formula  system  theory  remark  result
NH₃(ads) on clean Pt(111)  intact molecule, surface coverage 0.94 nm^-2  r²SCAN+rVV10  this method missed its lab check  E_slab+ads − E_slab − E_ads,free -1.31 eV
Mo(CO)6 adsorbed on Si-terminated tetragonal MoSi2(112) precovered with 19.4 Mo per nm²  1.65 nm² cell  rev-vdW-DF2  this method missed its lab check on clean surfaces; an adsorbed state may be short-lived  chemisorption or physisorption energy (negative if bound) -5.27 eV
H₂O/monolayer MoS₂, freestanding  intact molecule, surface coverage 0.72 nm^-2  RPA@PBEsol//r²SCAN+rVV10  not checked against measurements  E_slab+ads − E_slab − E_ads,free -0.07 eV
ZrCl₄ on p(2×1)-O/W(110), 0.5 ML O in threefold hollows  intact molecule, surface coverage 0.88 nm^-2  vdW-DF2  not checked against measurements; at best metastable, as a reacted form is lower in r2SCAN+rVV10  E_slab+ads − E_slab − E_ads,free -1.12 eV
Zr(NMe2)4 adsorbed on hydroxylated monoclinic HfO2(-111), with 2.3 terminal OH, 2.3 bridging OH and 2.3 H2O per nm²  intact molecule, surface coverage 0.76 nm^-2  r²SCAN+rVV10  not checked against measurements; at best metastable, as a reacted form is lower in r2SCAN+rVV10  E_slab+ads − E_slab − E_ads,free -1.79 eV
WF6 adsorbed on fluorinated rutile SnO2(110), with 4.7 terminal F and 4.7 bridging F per nm²  coverage 0.78 per nm², intact  HSE06-D3//r²SCAN+rVV10  not checked against measurements; depends on the slab's thickness  E_slab+ads − E_slab − E_ads,free -0.41 eV
RuCp2 adsorbed on Al-terminated RuAl(100) precovered with 22.3 Ru per nm²  cell cross-section 1.61 nm^2  r²SCAN+rVV10//rev-vdW-DF2  the same calculation in rev-vdW-DF2 missed its lab check on clean surfaces; may include the slab's own magnetism; it may split as it lands; the search may have missed a lower arrangement of the layer  chemisorption or physisorption energy (negative if bound) -5.87 eV
NH adsorbed on hydroxylated monoclinic ZrO2(-111), with 4.5 bridging OH per nm²  coverage 0.75 per nm², intact  rev-vdW-DF2//r²SCAN+rVV10  not checked against measurements  E_slab+ads − E_slab − E_ads,free -2.30 eV
atomic F on the H-terminated Si(110) surface, with every outermost Si atom capped by one H  0.80/nm² coverage  RPBE-D3//r²SCAN+rVV10  not checked against measurements; a bond of the surface opens  E_slab+ads − E_slab − E_ads,free -3.33 eV; energy of adsorption from half an isolated F₂ molecule -2.35 eV
Sn(NMe2)4 adsorbed on α-cristobalite SiO2(101) with 4.9 Si-CH3 per nm²  coverage 0.61 per nm², intact  HSE06-D3//r²SCAN+rVV10  not checked against measurements; at best metastable, as a reacted form is lower in r2SCAN+rVV10  E_slab+ads − E_slab − E_ads,free -0.61 eV
O2 adsorbed on fluorinated wurtzite ZnO(10-10), with 11.9 F per nm²  coverage 0.75 per nm², intact  RPBE-D3//r²SCAN+rVV10  not checked against measurements; the surface is metastable, as it has a lower form  E_slab+ads − E_slab − E_ads,free -0.11 eV
TiCl₄ on clean Si₀.₅Ge₀.₅(100)-p(2×2) with buckled dimers  intact molecule, surface coverage 0.82 nm^-2  RPBE-D3//r²SCAN+rVV10  the same calculation in r2SCAN+rVV10 missed its lab check; partly dissociated, with a bond stretched by over 18%; one random arrangement of the alloy; at best metastable, as a reacted form is lower in r2SCAN+rVV10  E_slab+ads − E_slab − E_ads,free -0.85 eV
SiH₂I₂ adsorbate on NH₂/NH-terminated β-Si₃N₄(0001) (6.0 NH₂ nm⁻², 6.0 NH nm⁻²)  intact molecule, surface coverage 0.67 nm^-2  RPBE-D3//r²SCAN+rVV10  not checked against measurements  E_slab+ads − E_slab − E_ads,free -0.65 eV
atomic N adsorbed on bare Co(0001)  coverage 1.19 per nm²  rev-vdW-DF2  the same calculation in r2SCAN+rVV10 missed its lab check  E_slab+ads − E_slab − E_ads,free -5.46 eV; energy of adsorption from half an isolated N₂ molecule -0.30 eV
BuPO3H2 adsorbed on hydroxylated α-Al2O3(0001), with 15.3 bridging OH per nm²  intact molecule, surface coverage 0.73 nm^-2  HSE06-D3//r²SCAN+rVV10  not checked against measurements  E_slab+ads − E_slab − E_ads,free -1.61 eV
HF adsorbed on hydroxylated hexagonal La₂O₃(0001) with 10.0 OH per nm²  intact molecule, surface coverage 0.83 nm^-2  r²SCAN+rVV10  not checked against measurements; one of several forms of this termination; the surface is metastable, as it has a lower form; at best metastable, as a reacted form is lower in r2SCAN+rVV10  E_slab+ads − E_slab − E_ads,free -1.08 eV
SiMe3(NHSiMe3) adsorbed on bare Cu(111)  intact molecule, surface coverage 0.67 nm^-2  r²SCAN+rVV10  this method missed its lab check  E_slab+ads − E_slab − E_ads,free -0.78 eV
adsorbed O atom on the bare (110) surface of In₀.₅Ga₀.₅As  0.69/nm² coverage  RPBE-D3//r²SCAN+rVV10  the same calculation in r2SCAN+rVV10 missed its lab check; the alloy is an ordered stand-in; a bond of the surface opens  E_slab+ads − E_slab − E_ads,free -4.35 eV; energy of adsorption from half an isolated O₂ molecule -1.46 eV
atomic Cl adsorbed on hydroxylated β-Ga2O3(010), with 5.8 terminal OH and 5.8 bridging OH per nm²  0.73/nm² coverage  HSE06-D3//r²SCAN+rVV10  not checked against measurements  E_slab+ads − E_slab − E_ads,free -0.74 eV; energy of adsorption from half an isolated Cl₂ molecule 0.57 eV
SiMe3Cl adsorbed on AlN(0001), with NH2 on three in four of the top Al atoms and NH3 on the rest  intact molecule, surface coverage 1.00 nm^-2  HSE06-D3//r²SCAN+rVV10  not checked against measurements; the slab has an unscreened polarization field  E_slab+ads − E_slab − E_ads,free -0.47 eV
HfCl₃ adsorbed on the Si-terminated HfSi(210) surface (b < c < a)  -  rev-vdW-DF2  this method missed its lab check  chemisorption or physisorption energy (negative if bound) -3.86 eV; formation energy E_f with respect to solid hafnium and gaseous HCl and H₂ -6.41 eV
SiMe3(OEt) adsorbed on amorphous Si2N2O with 1.7 NH2, 3.4 OH and 3.4 NH per nm²  intact molecule, surface coverage 0.85 nm^-2  r²SCAN+rVV10  not checked against measurements; one small patch, and a learned potential made the glass; the surface is metastable, as it has a lower form  E_slab+ads − E_slab − E_ads,free -0.82 eV
RuOF adsorbed on Ru(0001) precovered with 3.9 O per nm²  1.02 nm² cell  RPBE//rev-vdW-DF2  the same calculation in rev-vdW-DF2 missed its lab check on clean surfaces  chemisorption or physisorption energy (negative if bound) -3.17 eV; change in adsorption energy relative to the clean surface (positive = weaker binding) 0.77 eV
SiMe3F adsorbed on bare Rh(111)  intact molecule, surface coverage 1.01 nm^-2  rev-vdW-DF2  the same calculation in r2SCAN+rVV10 missed its lab check  E_slab+ads − E_slab − E_ads,free -0.45 eV